## AuBNb (space group Cmcm)
r2SCAN results
density of states at the Fermi level with spin-orbit coupling: 0.32 per eV per atom

## Li6N6U2Zr (space group P-31m)
r2SCAN results
density of states at the Fermi level with spin-orbit coupling: 0.39 per eV per atom

## Ir3La6Pd (space group P21/m)
r2SCAN results
density of states at the Fermi level with spin-orbit coupling: 0.64 per eV per atom

## Au2InTb2 (space group P4/mbm)
r2SCAN results
density of states at the Fermi level with spin-orbit coupling: 0.65 per eV per atom

## Ca3Ge4Pt2Rh2 (space group Immm)
r2SCAN results
density of states at the Fermi level with spin-orbit coupling: 0.39 per eV per atom

## Sm3Bi7 (space group Immm)
r2SCAN+rVV10 results
density of states at the Fermi level with spin-orbit coupling: 0.46 per eV per atom

## AgNpS4Zr (space group Imma)
r2SCAN results
density of states at the Fermi level with spin-orbit coupling: 0.17 per eV per atom

## NiRbSe3U (space group Cmcm)
r2SCAN+rVV10 results
density of states at the Fermi level with spin-orbit coupling: 0.37 per eV per atom

## Y4PtGa12 (space group Im-3m)
r2SCAN results
density of states at the Fermi level with spin-orbit coupling: 0.19 per eV per atom

## IrLa6P2S3 (space group C2/m)
r2SCAN+rVV10 results
density of states at the Fermi level with spin-orbit coupling: 0.47 per eV per atom
atomisation energy per atom including spin-orbit effects: 5.96 eV atom⁻¹

## CsOTe2Ti2 (space group P4/mmm)
r2SCAN+rVV10 results
density of states at the Fermi level with spin-orbit coupling: 0.30 per eV per atom

## InSe5Sn4 (space group Immm)
r2SCAN+rVV10 results
density of states at the Fermi level with spin-orbit coupling: 0.18 per eV per atom

## Bi3Pd2 (space group R-3c)
r2SCAN+rVV10 results
density of states at the Fermi level with spin-orbit coupling: 0.52 per eV per atom

## LiBa4Tl3 (space group R-3m)
r2SCAN results
density of states at the Fermi level with spin-orbit coupling: 0.76 per eV per atom

## As2Au3Na2Tl (space group R-3m)
r2SCAN results
density of states at the Fermi level with spin-orbit coupling: 0.03 per eV per atom

## Cu5PtY6 (space group Cmmm)
r2SCAN results
density of states at the Fermi level with spin-orbit coupling: 0.56 per eV per atom
atomisation energy per atom including spin-orbit effects: 4.50 eV atom⁻¹